{"formula": "Fe3GaSi2", "sg": "P6/mmm", "case": "Co dopant on a Fe site, 5.56% Co substitution", "xc": "DFT-PBEsol", "density of electronic states g(E) within roughly 0.4 eV on either side of the Fermi level [states/eV per atom]": 0.632, "degree of spin polarisation around E_F [%]": -53.59, "total spin magnetic moment of the cell [Bohr magnetons]": 23.16, "highest spin magnetic moment among all atomic sites [Bohr magnetons]": 1.489}
{"formula": "CrTiHfN3", "sg": "P3m1", "case": "neutral Ti vacancy, 24-atom cell", "xc": "DFT-PBEsol", "remark": "not the ground state", "density of electronic states g(E) within roughly 0.4 eV on either side of the Fermi level [states/eV per atom]": 0.309, "degree of spin polarisation around E_F [%]": -9.00, "total spin magnetic moment of the cell [Bohr magnetons]": 8.487, "highest spin magnetic moment among all atomic sites [Bohr magnetons]": 1.992}
{"formula": "Ti2Sn3SSe9", "sg": "P1", "case": "Bi dopant on a Se site (site 6 of 9), 1/18 substitution", "xc": "HSE06+D3(BJ)", "density of electronic states g(E) within roughly 0.4 eV on either side of the Fermi level [states/eV per atom]": 0.100}
{"formula": "TiNi2Al5", "sg": "I4/mmm", "case": "neutral vacancy on the Al sublattice (13-fold site), 32-site supercell", "xc": "DFT (r2SCAN)", "density of electronic states g(E) within roughly 0.4 eV on either side of the Fermi level [states/eV per atom]": 0.406}
{"formula": "Ti4V2C3N3", "sg": "P3m1", "case": "neutral C-on-N antisite defect (site 2 of 3), 48-site supercell", "xc": "HSEsol", "remark": "doubtful: the cells may differ in a second way, such as a distortion that only some of them made, so their differences needn't come from the stated change", "density of electronic states g(E) within roughly 0.4 eV on either side of the Fermi level [states/eV per atom]": 0.315}
{"formula": "HfTa2NbC4", "sg": "Pmm2", "case": "Sn substituting for Ta (site 2 of 2), 1 in 8", "xc": "TASK", "density of electronic states g(E) within roughly 0.4 eV on either side of the Fermi level [states/eV per atom]": 0.265}
{"formula": "Sr3Ti2RuO9", "sg": "Cmmm", "case": "V substituting for Ti, 1 in 4", "xc": "r2SCAN+D3(BJ)-ATM", "remark": "doubtful", "density of electronic states g(E) within roughly 0.4 eV on either side of the Fermi level [states/eV per atom]": 0.125, "degree of spin polarisation around E_F [%]": -78.21, "total spin magnetic moment of the cell [Bohr magnetons]": 3, "highest spin magnetic moment among all atomic sites [Bohr magnetons]": 1.122}
{"formula": "MgHf3N", "sg": "R-3m", "xc": "DFT (r2SCAN)", "density of electronic states g(E) within roughly 0.4 eV on either side of the Fermi level [states/eV per atom]": 0.505}